Calculated properties

Calculations on a Zn atom (neighbours O at 1.92, 1.94, 1.95 and 2.08 Å; nearest metal Zn at 2.80 Å; 2.45 Å from the defect) at interstitial H (charge 0; as H on metal; nearest metals Zn at 1.9 Å, Zn at 2.5 Å, Ga at 2.5 Å, Zn at 2.7 Å and Ga at 3.0 Å) in In-Ga-Zn oxide (amorphous, 1:3:2 metal atomic ratio) with HSE06 on r2SCAN geometries (remark: a learned potential made the glass; the structure isn't a minimum in HSE06; this form is never the stable one in HSE06) yield an integrated s spin density within the atom's PAW sphere of -0.003 electrons, an α minus β p-electron population in the atom's PAW sphere of -0.003 electrons and a d-projected spin population within the atomic PAW sphere of 0.002 electrons.

With LAK on r2SCAN geometries, we obtain for an In atom (neighbours O at 2.11, 2.13, 2.14, 2.17 and 2.30 Å; nearest metal In at 3.19 Å; 4.36 Å from the defect) at an O vacancy (charge +1; the missing O was bonded to 2 In and 1 Ga; nearest metals In at 1.7 Å, Ga at 2.0 Å, In at 2.3 Å, In at 3.0 Å and In at 3.4 Å) in In-Ga-Zn oxide (amorphous, 3:1:1 metal atomic ratio) (remark: a learned potential made the glass; it may ionize in a larger cell; this form is never the stable one in HSE06) an integrated s spin density within the atom's PAW sphere of 0.003 electrons, an α minus β p-electron population in the atom's PAW sphere of 0.001 electrons and a d-projected spin population within the atomic PAW sphere of 0.001 electrons.

Calculations on an O atom (neighbours Ga at 1.90 Å (which has 3 O), Ga at 1.94 Å (5 O), Ga at 1.97 Å (4 O); 1.97 Å from the defect) at an O vacancy (charge +1; the missing O was bonded to 2 Ga and 1 Zn; nearest metals Ga at 1.1 Å, Zn at 2.1 Å, Ga at 2.8 Å, Ga at 3.0 Å and Ga at 3.2 Å) in InGaZnO4 in the amorphous state with DFT-r2SCAN (remark: a learned potential made the glass; this form is never the stable one in HSE06) yield an integrated s spin density within the atom's PAW sphere of 0.006 electrons and an α minus β p-electron population in the atom's PAW sphere of 0.066 electrons.

With LAK on r2SCAN geometries, we obtain for a Ga atom (neighbours O at 1.84, 1.90, 1.93, 1.93 and 2.18 Å; nearest metal Ga at 2.86 Å; 3.8 Å from the defect) at an O vacancy (charge +1; the missing O was bonded to 1 Ga and 3 Zn; nearest metals Ga at 1.7 Å, Zn at 1.9 Å, Zn at 2.5 Å, Zn at 2.7 Å and Ga at 3.2 Å) in amorphous gallium zinc oxide with an atomic Ga:Zn ratio of 1:5 (remark: a learned potential made the glass; this form is never the stable one in HSE06) an integrated s spin density within the atom's PAW sphere of 0.001 electrons, an α minus β p-electron population in the atom's PAW sphere of 0.002 electrons and a d-projected spin population within the atomic PAW sphere of 0.001 electrons.

Calculations on a Ga atom (neighbours O at 1.87, 1.92 and 1.94 Å; nearest metal Ga at 2.88 Å; 1.91 Å from the defect) with the most spin in its sphere at an O vacancy (charge +1; the missing O was bonded to 2 Ga; nearest metals Ga at 1.7 Å, Ga at 1.9 Å, Ga at 3.0 Å, Ga at 3.5 Å and Ga at 3.6 Å) in Ga2O3 in the amorphous state with DFT-r2SCAN (remark: a learned potential made the glass; this form is never the stable one in HSE06) yield an integrated s spin density within the atom's PAW sphere of 0.152 electrons, an α minus β p-electron population in the atom's PAW sphere of 0.120 electrons and a d-projected spin population within the atomic PAW sphere of 0.001 electrons.

Calculations on an O atom (neighbours Ga at 1.91 Å (which has 5 O), Zn at 1.92 Å (4 O), In at 2.06 Å (5 O); 2.33 Å from the defect) at interstitial H (charge 0; as H on metal; nearest metals Zn at 1.7 Å, Zn at 1.8 Å, In at 2.9 Å, In at 3.3 Å and In at 3.5 Å) in In-Ga-Zn oxide (amorphous, 2:1:2 metal atomic ratio) with LAK on r2SCAN geometries (remark: a learned potential made the glass; the structure isn't a minimum in HSE06; this form is never the stable one in HSE06) yield an integrated s spin density within the atom's PAW sphere of 0.006 electrons and an α minus β p-electron population in the atom's PAW sphere of 0.115 electrons.

Calculations on a Zn atom (neighbours O at 1.85, 1.95 and 1.96 Å; nearest metal Ga at 3.01 Å; 2.14 Å from the defect) at an O vacancy (charge +1; the missing O was bonded to 1 Ga and 2 Zn; nearest metals Ga at 1.7 Å, Zn at 2.0 Å, Zn at 2.1 Å, Zn at 2.9 Å and Zn at 3.8 Å) in amorphous gallium zinc oxide with an atomic Ga:Zn ratio of 1:1 with LAK on r2SCAN geometries (remark: a learned potential made the glass; this form is never the stable one in HSE06) yield an integrated s spin density within the atom's PAW sphere of -0.002 electrons, an α minus β p-electron population in the atom's PAW sphere of 0.009 electrons and a d-projected spin population within the atomic PAW sphere of 0.016 electrons.

With LAK on r2SCAN geometries, we obtain for a Ga atom (neighbours O at 1.90, 1.94, 1.96, 1.99 and 2.09 Å; nearest metal In at 2.87 Å; 3.3 Å from the defect) at interstitial H (charge 0; as H on metal; nearest metals Zn at 1.7 Å, Ga at 2.5 Å, Ga at 2.8 Å, Ga at 2.9 Å and In at 2.9 Å) in amorphous In-Ga-Zn oxide (In:Ga:Zn = 1:2:1) (remark: a learned potential made the glass; this form is never the stable one in HSE06) an integrated s spin density within the atom's PAW sphere of -0.001 electrons, an α minus β p-electron population in the atom's PAW sphere of -0.001 electrons and a d-projected spin population within the atomic PAW sphere of 0.001 electrons.

With LAK on r2SCAN geometries, we obtain for an In atom (neighbours O at 2.10, 2.13, 2.15, 2.16 and 2.18 Å; nearest metal Ga at 2.99 Å; 3.16 Å from the defect) at interstitial H (charge 0; as H on metal; nearest metals Zn at 1.7 Å, Zn at 1.7 Å, Ga at 2.7 Å, Zn at 3.1 Å and In at 3.2 Å) in In-Ga-Zn oxide (amorphous, 1:1:2 metal atomic ratio) (remark: a learned potential made the glass; the structure isn't a minimum in HSE06; this form is never the stable one in HSE06) an integrated s spin density within the atom's PAW sphere of -0.002 electrons, an α minus β p-electron population in the atom's PAW sphere of -0.003 electrons and a d-projected spin population within the atomic PAW sphere of 0.001 electrons.

With DFT-r2SCAN, we obtain for a Zn atom (neighbours O at 1.93, 1.94, 2.00 and 2.01 Å; nearest metal Zn at 2.95 Å; 4.66 Å from the defect) at an O vacancy (charge +1; the missing O was bonded to 1 Ga and 3 Zn; nearest metals Zn at 1.7 Å, Zn at 2.0 Å, Zn at 2.6 Å, Ga at 2.7 Å and Ga at 3.4 Å) in In-Ga-Zn oxide (amorphous, 1:3:6 metal atomic ratio) (remark: a learned potential made the glass; this form is never the stable one in HSE06) an integrated s spin density within the atom's PAW sphere of 0.002 electrons, an α minus β p-electron population in the atom's PAW sphere of 0.001 electrons and a d-projected spin population within the atomic PAW sphere of 0.001 electrons.

With HSE06 on r2SCAN geometries, we obtain for an In atom (neighbours O at 2.13, 2.15, 2.16, 2.23, 2.30 and 2.35 Å; nearest metal Zn at 3.01 Å; 4.98 Å from the defect) at an O vacancy (charge +1; the missing O was bonded to 2 In and 2 Zn; nearest metals In at 1.7 Å, In at 2.1 Å, Zn at 2.4 Å, Zn at 2.7 Å and Zn at 2.9 Å) in amorphous In-Ga-Zn oxide (In:Ga:Zn = 5:1:6) (remark: a learned potential made the glass; it may ionize in a larger cell; this form is never the stable one in HSE06) an integrated s spin density within the atom's PAW sphere of 0.002 electrons, an α minus β p-electron population in the atom's PAW sphere of 0.001 electrons and a d-projected spin population within the atomic PAW sphere of 0.001 electrons.

Calculations on a Zn atom (neighbours O at 1.91, 1.98 and 2.01 Å; nearest metal Zn at 2.84 Å; 1.88 Å from the defect) at an O vacancy (charge +1; the missing O was bonded to 1 Ga and 2 Zn; nearest metals Ga at 1.7 Å, Zn at 1.9 Å, Zn at 2.8 Å, Ga at 3.3 Å and Zn at 3.4 Å) in In-Ga-Zn oxide (amorphous, 1:1:4 metal atomic ratio) with DFT-r2SCAN (remark: a learned potential made the glass; this form is never the stable one in HSE06) yield an integrated s spin density within the atom's PAW sphere of 0.035 electrons, an α minus β p-electron population in the atom's PAW sphere of 0.043 electrons and a d-projected spin population within the atomic PAW sphere of 0.006 electrons.

Calculations on an O atom (neighbours Ga at 1.84 Å (which has 3 O), Ga at 1.87 Å (5 O), In at 2.10 Å (6 O); 3.12 Å from the defect) at an O vacancy (charge +1; the missing O was bonded to 1 In and 2 Ga; nearest metals Ga at 1.8 Å, Ga at 2.0 Å, In at 2.3 Å, Ga at 3.4 Å and Zn at 3.6 Å) in In-Ga-Zn oxide (amorphous, 2:3:1 metal atomic ratio) with HSE06 on r2SCAN geometries (remark: a learned potential made the glass; this form is never the stable one in HSE06) yield an integrated s spin density within the atom's PAW sphere of 0.006 electrons and an α minus β p-electron population in the atom's PAW sphere of 0.038 electrons.

With DFT-r2SCAN, we obtain for an In atom (neighbours O at 2.07, 2.08, 2.10 and 2.26 Å; nearest metal Zn at 2.98 Å; 2.16 Å from the defect) at an O vacancy (charge +1; the missing O was bonded to 3 In; nearest metals In at 1.9 Å, In at 2.2 Å, In at 2.9 Å, Zn at 3.1 Å and Zn at 3.2 Å) in amorphous In-Zn oxide (In:Zn = 1:5) (remark: a learned potential made the glass; it may ionize in a larger cell; this form is never the stable one in HSE06) an integrated s spin density within the atom's PAW sphere of 0.033 electrons, an α minus β p-electron population in the atom's PAW sphere of 0.037 electrons and a d-projected spin population within the atomic PAW sphere of 0.012 electrons.

Calculations on a Zn atom (neighbours O at 1.91, 1.94, 2.03 and 2.03 Å; nearest metal Zn at 2.95 Å; 5.06 Å from the defect) at an O vacancy holding one H (charge 0; as H on metal; the missing O was bonded to 1 Ga and 2 Zn; nearest metals Zn at 1.4 Å, Zn at 2.0 Å, Ga at 2.6 Å, Ga at 3.2 Å and Zn at 3.5 Å) in amorphous Ga-Zn oxide (Ga:Zn = 1:2) with DFT-r2SCAN (remark: a learned potential made the glass; this form is never the stable one in HSE06) yield an integrated s spin density within the atom's PAW sphere of 0.002 electrons, an α minus β p-electron population in the atom's PAW sphere of 0.003 electrons and a d-projected spin population within the atomic PAW sphere of 0.003 electrons.

With DFT-r2SCAN, we obtain for an In atom (neighbours O at 2.09, 2.10, 2.12, 2.16 and 2.24 Å; nearest metal In at 3.16 Å; 5.02 Å from the defect) at an O vacancy holding one H (charge 0; as H on metal; the missing O was bonded to 2 In and 1 Ga; nearest metals In at 1.9 Å, In at 2.0 Å, Ga at 2.7 Å, In at 3.4 Å and In at 3.6 Å) in amorphous indium gallium oxide with an atomic In:Ga ratio of 2:1 (remark: a learned potential made the glass; it may ionize in a larger cell; this form is never the stable one in HSE06) an integrated s spin density within the atom's PAW sphere of 0.004 electrons, an α minus β p-electron population in the atom's PAW sphere of 0.002 electrons and a d-projected spin population within the atomic PAW sphere of 0.001 electrons.

With DFT-r2SCAN, we obtain for an O atom (neighbours Zn at 1.97 Å (which has 3 O), Zn at 1.99 Å (4 O), In at 2.18 Å (6 O), In at 2.26 Å (6 O); 3.05 Å from the defect) at an O vacancy (charge +1; the missing O was bonded to 3 In and 1 Zn; nearest metals Zn at 1.7 Å, In at 2.1 Å, In at 2.4 Å, In at 2.7 Å and In at 3.4 Å) in In-Ga-Zn oxide (amorphous, 3:1:2 metal atomic ratio) (remark: a learned potential made the glass; it may ionize in a larger cell; this form is never the stable one in HSE06) an integrated s spin density within the atom's PAW sphere of 0.006 electrons and an α minus β p-electron population in the atom's PAW sphere of 0.046 electrons.

Calculations on an O atom (neighbours Zn at 1.95 Å (which has 4 O), In at 2.27 Å (4 O), In at 2.30 Å (6 O), In at 2.35 Å (6 O); 3.31 Å from the defect) at an O vacancy (charge +1; the missing O was bonded to 2 In and 1 Ga; nearest metals In at 2.0 Å, In at 2.1 Å, Ga at 2.8 Å, Zn at 3.7 Å and Ga at 3.8 Å) in amorphous In-Ga-Zn oxide (In:Ga:Zn = 2:1:1) with DFT-r2SCAN (remark: a learned potential made the glass; this form is never the stable one in HSE06) yield an integrated s spin density within the atom's PAW sphere of 0.005 electrons and an α minus β p-electron population in the atom's PAW sphere of 0.052 electrons.

Calculations on an In atom (neighbours O at 2.04, 2.10, 2.17, 2.26, 2.37 and 2.41 Å; nearest metal Ga at 2.96 Å; 5.94 Å from the defect) at an O vacancy holding one H (charge 0; as H on metal; the missing O was bonded to 2 In and 1 Ga; nearest metals Ga at 1.8 Å, In at 2.2 Å, In at 2.3 Å, Ga at 3.0 Å and Ga at 3.4 Å) in amorphous indium gallium oxide with an atomic In:Ga ratio of 1:2 with HSE06 on r2SCAN geometries (remark: a learned potential made the glass; this form is never the stable one in HSE06) yield an integrated s spin density within the atom's PAW sphere of 0.002 electrons, an α minus β p-electron population in the atom's PAW sphere of 0.001 electrons and a d-projected spin population within the atomic PAW sphere of 0.000 electrons.

With HSE06 on r2SCAN geometries, we obtain for an In atom (neighbours O at 2.07, 2.15, 2.16 and 2.44 Å; nearest metal Ga at 3.32 Å; 2.15 Å from the defect) with the most spin in its sphere at an O vacancy (charge +1; the missing O was bonded to 2 In and 1 Ga; nearest metals In at 2.1 Å, In at 2.3 Å, Ga at 3.3 Å, In at 3.4 Å and In at 3.6 Å) in amorphous In-Ga oxide (In:Ga = 1:1) (remark: a learned potential made the glass; it may ionize in a larger cell; this form is never the stable one in HSE06) an integrated s spin density within the atom's PAW sphere of 0.175 electrons, an α minus β p-electron population in the atom's PAW sphere of 0.062 electrons and a d-projected spin population within the atomic PAW sphere of 0.000 electrons.

Calculations on an O atom (neighbours Zn at 2.09 Å (which has 5 O), Zn at 2.14 Å (5 O), In at 2.22 Å (6 O), In at 2.25 Å (5 O); 2.76 Å from the defect) at an O vacancy holding one H (charge 0; as H on metal; the missing O was bonded to 3 In; nearest metals In at 2.0 Å, In at 2.0 Å, In at 2.7 Å, In at 3.4 Å and In at 3.5 Å) in amorphous In-Zn oxide (In:Zn = 2:1) with DFT-r2SCAN (remark: a learned potential made the glass; it may ionize in a larger cell; this form is never the stable one in HSE06) yield an integrated s spin density within the atom's PAW sphere of 0.005 electrons and an α minus β p-electron population in the atom's PAW sphere of 0.049 electrons.

With LAK on r2SCAN geometries, we obtain for a Ga atom (neighbours O at 1.82, 1.84, 1.87 and 1.88 Å; nearest metal Ga at 3.08 Å; 4.63 Å from the defect) at an O vacancy (charge +1; the missing O was bonded to 3 Ga; nearest metals Ga at 1.8 Å, Ga at 2.1 Å, Ga at 2.6 Å, Ga at 3.1 Å and Ga at 3.1 Å) in amorphous gallium zinc oxide with an atomic Ga:Zn ratio of 5:1 (remark: a learned potential made the glass; this form is never the stable one in HSE06) an integrated s spin density within the atom's PAW sphere of 0.004 electrons, an α minus β p-electron population in the atom's PAW sphere of 0.003 electrons and a d-projected spin population within the atomic PAW sphere of 0.000 electrons.

With LAK on r2SCAN geometries, we obtain for an O atom (neighbours Ga at 1.89 Å (which has 3 O), In at 2.22 Å (5 O), In at 2.27 Å (6 O), In at 2.36 Å (5 O); 2.65 Å from the defect) at an O vacancy (charge +1; the missing O was bonded to 3 In and 1 Ga; nearest metals Ga at 1.8 Å, In at 2.3 Å, In at 2.4 Å, In at 3.2 Å and In at 3.7 Å) in amorphous indium gallium oxide with an atomic In:Ga ratio of 3:1 (remark: a learned potential made the glass; it may ionize in a larger cell; this form is never the stable one in HSE06) an integrated s spin density within the atom's PAW sphere of 0.009 electrons and an α minus β p-electron population in the atom's PAW sphere of 0.060 electrons.

With HSE06 on r2SCAN geometries, we obtain for an In atom (neighbours O at 2.08, 2.09, 2.17, 2.23 and 2.28 Å; nearest metal Zn at 3.08 Å; 2.8 Å from the defect) at interstitial H (charge 0; as H on metal; nearest metals Zn at 1.7 Å, Zn at 1.8 Å, In at 2.8 Å, Zn at 2.9 Å and Zn at 3.3 Å) in amorphous indium zinc oxide with an atomic In:Zn ratio of 1:2 (remark: a learned potential made the glass; the structure isn't a minimum in HSE06; this form is never the stable one in HSE06) an integrated s spin density within the atom's PAW sphere of -0.002 electrons, an α minus β p-electron population in the atom's PAW sphere of -0.002 electrons and a d-projected spin population within the atomic PAW sphere of -0.001 electrons.

With DFT-r2SCAN, we obtain for an In atom (neighbours O at 2.12, 2.16, 2.21 and 2.24 Å; nearest metal Zn at 3.02 Å; 1.76 Å from the defect) with the most spin in its sphere at an O vacancy (charge +1; the missing O was bonded to 2 In and 2 Zn; nearest metals In at 1.8 Å, Zn at 2.3 Å, In at 2.6 Å, Zn at 3.2 Å and Zn at 3.3 Å) in amorphous indium zinc oxide with an atomic In:Zn ratio of 1:3 (remark: a learned potential made the glass; it may ionize in a larger cell; this form is never the stable one in HSE06) an integrated s spin density within the atom's PAW sphere of 0.128 electrons, an α minus β p-electron population in the atom's PAW sphere of 0.083 electrons and a d-projected spin population within the atomic PAW sphere of 0.002 electrons.

Calculations on a Ga atom (neighbours O at 1.85, 1.85, 1.89 and 2.19 Å; H at 1.69 Å; nearest metal Ga at 2.96 Å; 1.69 Å from the defect) at an O vacancy holding one H (charge 0; as H on metal; the missing O was bonded to 3 Ga; nearest metals Ga at 1.9 Å, Ga at 1.9 Å, Ga at 2.0 Å, Ga at 3.1 Å and Ga at 3.6 Å) in amorphous In-Ga oxide (In:Ga = 1:5) with LAK on r2SCAN geometries (remark: a learned potential made the glass; this form is never the stable one in HSE06) yield an integrated s spin density within the atom's PAW sphere of 0.008 electrons, an α minus β p-electron population in the atom's PAW sphere of 0.010 electrons and a d-projected spin population within the atomic PAW sphere of 0.003 electrons.

With HSE06 on r2SCAN geometries, we obtain for an H atom (neighbours Ga at 1.76 Å (which has 2 O), In at 2.00 Å (5 O), In at 2.35 Å (5 O); nearest O at 2.55 and 2.72 Å) at an O vacancy holding one H (charge 0; as H on metal; the missing O was bonded to 2 In and 1 Ga; nearest metals Ga at 1.9 Å, In at 2.0 Å, In at 2.3 Å, Ga at 3.3 Å and Zn at 3.4 Å) in In-Ga-Zn oxide (amorphous, 3:2:1 metal atomic ratio) (remark: a learned potential made the glass; it may ionize in a larger cell; this form is never the stable one in HSE06) an integrated s spin density within the atom's PAW sphere of 0.020 electrons.

Calculations on an In atom (neighbours O at 2.01, 2.11, 2.15, 2.20 and 2.28 Å; nearest metal In at 3.30 Å; 4.87 Å from the defect) at an O vacancy (charge +1; the missing O was bonded to 2 In, 1 Ga and 1 Zn; nearest metals In at 2.1 Å, Zn at 2.3 Å, In at 2.6 Å, In at 3.2 Å and Ga at 3.2 Å) in In-Ga-Zn oxide (amorphous, 5:1:3 metal atomic ratio) with LAK on r2SCAN geometries (remark: a learned potential made the glass; it may ionize in a larger cell; this form is never the stable one in HSE06) yield an integrated s spin density within the atom's PAW sphere of 0.003 electrons, an α minus β p-electron population in the atom's PAW sphere of 0.002 electrons and a d-projected spin population within the atomic PAW sphere of 0.001 electrons.

With DFT-r2SCAN, we obtain for an In atom (neighbours O at 2.05, 2.08 and 2.08 Å; nearest metal In at 3.21 Å; 3.77 Å from the defect) with the most spin in its sphere at an O vacancy holding one H (charge 0; as H on metal; the missing O was bonded to 3 In; nearest metals In at 2.1 Å, In at 2.1 Å, In at 3.1 Å, In at 3.7 Å and Ga at 3.7 Å) in In-Ga-Zn oxide (amorphous, 10:1:1 metal atomic ratio) (remark: a learned potential made the glass; it may ionize in a larger cell; this form is never the stable one in HSE06) an integrated s spin density within the atom's PAW sphere of 0.150 electrons, an α minus β p-electron population in the atom's PAW sphere of 0.066 electrons and a d-projected spin population within the atomic PAW sphere of 0.000 electrons.